First-principles data

At the r2SCAN ΔSCF on r2SCAN+rVV10 geometries level, a surface Hf atom (bonded to 4 O, and to C and F of the adsorbate; 0.8 Å below the adsorbate-free surface's top heavy atom) beside intact adsorbed hexafluorobutadiene on clean (001) face of HfO2 in the monoclinic phase (adsorbate coverage of 0.95 per nm²) (remark: its lab check passed, but had no case like this; the surface is metastable, as it has a lower form; its calibration, in a metal, may not carry over; at best metastable, as a reacted form is lower; a bond of the surface opens; less sure for a transition metal in a compound) shows an EB(Hf 4f7/2) (adsorbate-free surface E_vac = 0, calibrated to one experimental line) of 21.99 eV.